Calculated properties

Task: estimate the PET-OMAD-S+D3(BJ) (machine-learned potential) result for BaSeSO6 (R3, rhombohedral) ((0001) plane strained biaxially by +0.8%) (remark: without LO-TO splitting).
Answer: highest zone-center phonon frequency 1224 cm⁻¹

Task: estimate the PBEsol result for OsPt4 (I4/m, tetragonal) (remark: without LO-TO splitting).
Answer: highest zone-center phonon frequency 186 cm⁻¹

Q: What does r2SCAN give for MnFe2Pt3 (P2/m, monoclinic) (remark: not the ground state; without LO-TO splitting)?
A: The highest zone-center phonon frequency is 247 cm⁻¹.

Q: What does HISS give for Ta5Al (Cmmm, orthorhombic) (remark: without LO-TO splitting)?
A: The highest zone-center phonon frequency is 309 cm⁻¹.

Task: estimate the PET-OMat-S (machine-learned potential) result for ordered LiBa0.5Ca0.5Bi (P-3m1, trigonal) (remark: without LO-TO splitting).
Answer: highest zone-center phonon frequency 329 cm⁻¹

Q: What does PBEsol give for Ba2Zn2SiPb (P-6m2) (remark: without LO-TO splitting)?
A: The highest zone-center phonon frequency is 218 cm⁻¹.

Q: What does HSE06 give for ScSi2 (Cmcm, orthorhombic) (remark: without LO-TO splitting)?
A: The highest zone-center phonon frequency is 453 cm⁻¹.

Q: What does LDA give for InGaSe2 (I4/mcm) (on the lattice of InGaTe2) (remark: without LO-TO splitting)?
A: The highest zone-center phonon frequency is 252 cm⁻¹.

Q: What does HSE06 give for Pd7Sb (Fm-3m, cubic) (remark: without LO-TO splitting)?
A: The highest zone-center phonon frequency is 222 cm⁻¹.

Q: What does PBEsol give for BaSr2Ga (P4/mmm) (remark: without LO-TO splitting)?
A: The highest zone-center phonon frequency is 116 cm⁻¹.

Q: What does PBEsol give for Ca2MgRh2 (Immm, orthorhombic) (remark: without LO-TO splitting)?
A: The highest zone-center phonon frequency is 309 cm⁻¹.

Q: What does GAM give for Ta2CrRu (Fm-3m) (remark: without LO-TO splitting)?
A: The highest zone-center phonon frequency is 283 cm⁻¹.

Task: estimate the r2SCAN+rVV10 result for InSbGeTe4 (R3m, rhombohedral) ((0001) plane strained biaxially by -1%) (remark: without LO-TO splitting).
Answer: highest zone-center phonon frequency 177 cm⁻¹

Task: estimate the r2SCAN result for V2MoCr (Fm-3m, cubic) (+1.5% uniaxial deformation along [110], cell otherwise fixed) (remark: without LO-TO splitting).
Answer: highest zone-center phonon frequency 301 cm⁻¹

Task: estimate the r2SCAN result for ordered Cs2Si0.5Ge0.5S3 (Cm, monoclinic) (at 4 GPa) (remark: without LO-TO splitting).
Answer: highest zone-center phonon frequency 605 cm⁻¹

Task: estimate the WC result for Mg2AgZn2Hg (C2/m) (remark: without LO-TO splitting).
Answer: highest zone-center phonon frequency 304 cm⁻¹

Task: estimate the r2SCAN result for SrMg2Ti2O7 (Imm2, orthorhombic) (at 12 GPa) (remark: without LO-TO splitting).
Answer: highest zone-center phonon frequency 849 cm⁻¹

Task: estimate the HSE06 result for InFeB2O6 (R-3, rhombohedral) (ε_[11-20] = +1%, uniaxial) (remark: not the ground state; without LO-TO splitting).
Answer: highest zone-center phonon frequency 1253 cm⁻¹

Q: What does PET-MAD-S 1.6 (machine-learned potential) give for Mg3Ga2O6 (R3m, rhombohedral) (remark: without LO-TO splitting)?
A: The highest zone-center phonon frequency is 731 cm⁻¹.

Task: estimate the PET-OMAD-S (machine-learned potential) result for BaMgAl (I4/mmm, tetragonal) (ε_[110] = -1%, uniaxial) (remark: without LO-TO splitting).
Answer: highest zone-center phonon frequency 292 cm⁻¹

Task: estimate the PBEsol result for AuSnSb (P3m1, trigonal) (remark: without LO-TO splitting).
Answer: highest zone-center phonon frequency 132 cm⁻¹

Task: estimate the PBEsol result for Zr3AuGa5 (P-62m, hexagonal) (remark: without LO-TO splitting).
Answer: highest zone-center phonon frequency 223 cm⁻¹

Q: What does rVV10 give for ordered Hf0.5Ti0.5Se3 (Pm, monoclinic) (using the HfTiS6 cell parameters) (remark: without LO-TO splitting)?
A: The highest zone-center phonon frequency is 312 cm⁻¹.

Task: estimate the r2SCAN result for full-Heusler ScCo2Sn (at 5 GPa) (remark: without LO-TO splitting).
Answer: highest zone-center phonon frequency 279 cm⁻¹